{"formula": "amorphous InGaZnO4 of low density (4.75 g/cm³)", "case": "O atom (bonded to 1 In, 1 Ga and 2 Zn at 1.90 to 2.17 Å), defect-free, quenched sample 8", "xc": "HSE06 on r2SCAN geometries", "remark": "such values missed their lab check; a learned potential made the glass; the sign means little, as η is near 1", "¹⁷O quadrupolar coupling constant C_Q [MHz]": -2.47}